Computed values

Calculations on monoclinic BaSrLaO₃ [C2/c, No. 15] with r2SCAN+rVV10 yield a density of states within about 0.4 eV of the Fermi level of 0.264 states/eV per atom.
With PBEsol, we obtain for the (001) surface of FePt2 [I41/amd] (17.2 Å film) a density of states within about 0.2 eV of the Fermi level of 0.859 states/eV per atom, a spin polarisation near the Fermi level of -29.73 % and a largest spin moment on one atom of 3.324 μB.
With PBEsol, we obtain for the point defect v_Mg⁰ (next to 6 Mg and 4 Rh) in monoclinic CaMg₈Rh₄ [C2/m, No. 12] (26-site supercell) a density of states within about 0.4 eV of the Fermi level of 0.585 states/eV per atom.
Calculations on the point defect I_Te in triclinic Sn₃S₃Se₂Te [P1, No. 1] (substituted fraction x = 1/4) with PET-OMat-S+D3(BJ) (machine-learned potential) yield a substitution energy of -0.95 eV.